First-principles data

Calculations on B8 aluminum monophosphide with r2SCAN yield an average DOS within approximately ±0.4 eV of the Fermi level of 0.155 states/eV per atom.
With optB88-vdW, we obtain for Ag2NiCr2Se6 [C2/m] an average DOS within approximately ±0.4 eV of the Fermi level of 0.350 states/eV per atom and a maximum site-projected spin moment of 2.852 μB.
Calculations on a neutral Sc vacancy (10-fold site) in Sc8AgGa2 [C2/m] (33-atom cell) with PBEsol yield an average DOS within approximately ±0.4 eV of the Fermi level of 1.273 states/eV per atom.
With PBEsol, we obtain for FeMn2S4 [Cm] an average DOS within approximately ±0.4 eV of the Fermi level of 0.709 states/eV per atom and a maximum site-projected spin moment of 3.282 μB.
Calculations on YZrZn4 [F-43m] with HSE06 yield an average DOS within approximately ±0.4 eV of the Fermi level of 0.808 states/eV per atom.
With HISS, we obtain for a neutral vacant tungsten site (Va(W)) (site 1 of 2) in TaW3Mo4 [Pmmm] (calculated in a cell of 32 atoms) an average DOS within approximately ±0.4 eV of the Fermi level of 0.412 states/eV per atom.
With HSE06, we obtain for silver-site magnesium (Mg(Ag)) (12-fold site) in LaAg8Zn4 [I4/mmm] (with 6.25% magnesium) an average DOS within approximately ±0.4 eV of the Fermi level of 0.350 states/eV per atom.
Calculations on iridium-site zirconium (Zr(Ir)) in CsCl-type IrAl (substitution level 1/16) with HSE06 yield an average DOS within approximately ±0.4 eV of the Fermi level of 0.319 states/eV per atom.